Calculated properties

With DD-r2SCAN, we obtain for an interstitial Ge atom (Geᵢ) in diamond cubic Si (net spin 1 μB at charge +1 and 0 μB at charge 0, in a metastable form at charge 0) (remark: one charge is never the lowest (negative U)) a mass-weighted lattice relaxation ΔQ between the +1 and 0 charge states of 6.92 amu^½ Å and a largest atom displacement on changing charge state, +1/0 of 0.78 angstrom.
With DD-r2SCAN, we obtain for an interstitial Fe atom (Feᵢ) in β-Si₃N₄ (net spin 2 μB at charge 0 and 3 μB at charge -1, in a metastable form at charge -1) a mass-weighted lattice relaxation ΔQ between the 0 and -1 charge states of 3.53 amu^½ Å and a largest atom displacement on changing charge state, 0/-1 of 0.49 angstrom.
With HSE06, we obtain for an O vacancy (V_O) in baddeleyite-type HfO₂ (on the O site with 3 Hf neighbours at a mean 2.08 Å, net spin 0 μB at charge +2 and 1 μB at charge +1) a mass-weighted lattice relaxation ΔQ between the +2 and +1 charge states of 3.67 amu^½ Å and a largest atom displacement on changing charge state, +2/+1 of 0.22 angstrom.
Calculations on Te incorporated on the O sublattice (Te_O) in low quartz (SiO₂) (net spin 2 μB at charge +2 and 1 μB at charge +1, in a metastable form at charge +2) with HISS yield a mass-weighted lattice relaxation ΔQ between the +2 and +1 charge states of 9.33 amu^½ Å and a largest atom displacement on changing charge state, +2/+1 of 1.14 angstrom.
With r2SCAN, we obtain for vanadium (V, which isn't a vacancy) on Si's site in 4H-SiC in P63mc (on the quasi-cubic site of Si, net spin 1 μB at charge 0 and 2 μB at charge -1) a mass-weighted lattice relaxation ΔQ between the 0 and -1 charge states of 0.57 amu^½ Å and a largest atom displacement on changing charge state, 0/-1 of 0.06 angstrom.
With HSE06, we obtain for Sb incorporated on the Al sublattice (Sb_Al) in α-Al₂O₃ in #167 (net spin 1 μB at charge +1 and 0 μB at charge 0) (remark: one charge is never the lowest (negative U)) a mass-weighted lattice relaxation ΔQ between the +1 and 0 charge states of 2.04 amu^½ Å and a largest atom displacement on changing charge state, +1/0 of 0.14 angstrom.
Calculations on Ir on Ga's site in wurtzite GaN in P63mc (net spin 0 μB at charge +2 and 1 μB at charge +1) with r2SCAN yield a mass-weighted lattice relaxation ΔQ between the +2 and +1 charge states of 1.63 amu^½ Å and a largest atom displacement on changing charge state, +2/+1 of 0.13 angstrom.